{"formula": "Li₄Mn₂Br₇Cl", "sg": "P1", "case": "near pair", "xc": "GGA-PBEsol", "computed largest gap near EF [eV]": 1.504, "computed energy gap between occupied and unoccupied states [eV]": 1.504}
{"formula": "CaIrO3-type MgSiO₃", "case": "rhenium replacing magnesium (Re_{Mg}), 25% Re substitution", "experimental value": "undoped MgSiO3 (enstatite, Pbca): band gap 8.8 eV (300 K, normal-incidence specular reflectance)", "xc": "HSE", "computed largest gap near EF [eV]": 2.467, "computed energy gap between occupied and unoccupied states [eV]": 2.467, "total spin moment per cell [μB]": 1}
{"formula": "In₇GaP₆As₂", "sg": "Pm", "case": "neutral arsenic on the phosphorus site (As_{P}) (site 1 of 6), cell size N_atoms = 32", "xc": "HSE", "computed largest gap near EF [eV]": 1.115, "computed energy gap between occupied and unoccupied states [eV]": 1.115}
{"formula": "Na₂CoSnO₄ (sodium cobalt tin oxide)", "sg": "P2/m", "case": "bismuth replacing tin (Bi_{Sn}), substituted fraction x = 1/4", "xc": "HSE03", "computed largest gap near EF [eV]": 1.820, "computed energy gap between occupied and unoccupied states [eV]": 0.894, "total spin moment per cell [μB]": 13, "max. atomic spin moment ms [μB]": 2.718}
{"formula": "Ag3CuF8", "sg": "R-3m", "xc": "HSE", "computed largest gap near EF [eV]": 0.487, "computed energy gap between occupied and unoccupied states [eV]": 0.000, "max. atomic spin moment ms [μB]": 1.246}
{"formula": "Ag2RuBr6", "case": "sheet", "xc": "HSE", "computed largest gap near EF [eV]": 1.260, "max. atomic spin moment ms [μB]": 1.428}
{"formula": "Rb2HgC4N4", "sg": "I41/amd", "case": "neutral O interstitial, 44-atom cell", "xc": "GGA-PBEsol", "computed largest gap near EF [eV]": 3.812, "computed energy gap between occupied and unoccupied states [eV]": 0.645}
{"formula": "Pb3O4", "sg": "Pbam", "case": "Li substituting for Pb (site 1 of 2), 1 in 12", "experimental value": "undoped Pb3O4 (red lead, P42/mbc): band gap 2.25 eV", "xc": "HSE", "computed largest gap near EF [eV]": 1.082, "computed energy gap between occupied and unoccupied states [eV]": 0.000}
{"formula": "Cd₃HgZn₂Se₆ (cadmium mercury zinc selenide)", "sg": "Cm", "case": "neutral missing selenium atom (V_{Se}) (next to 2 Cd, 1 Hg and 1 Zn), cell size N_atoms = 36", "xc": "revPBE0", "computed largest gap near EF [eV]": 2.719, "computed energy gap between occupied and unoccupied states [eV]": 2.719}
{"formula": "1T-SnSe2", "sg": "P-3m1", "case": "Hf substituting for Sn, 11.1% Hf", "experimental value": "SnSe2 (P-3m1): band gap 1.0 eV (n-type)", "xc": "TASK", "computed largest gap near EF [eV]": 1.338, "computed energy gap between occupied and unoccupied states [eV]": 1.338}
{"formula": "PbGe₂Br₆", "sg": "R-3m", "case": "neutral lead on the germanium site (Pb_{Ge}), cell size N_atoms = 36", "xc": "GW (G₀W₀@PBEsol)", "remark": "doubtful: the cells may differ in a second way, such as a distortion that only some of them made, so their differences needn't come from the stated change", "computed largest gap near EF [eV]": 3.067, "computed energy gap between occupied and unoccupied states [eV]": 3.067}
{"formula": "Cs₄LiNi₅S₈ (cesium lithium nickel sulfide)", "sg": "Pm", "case": "near pair", "xc": "HSE", "computed largest gap near EF [eV]": 2.044, "computed energy gap between occupied and unoccupied states [eV]": 0.000}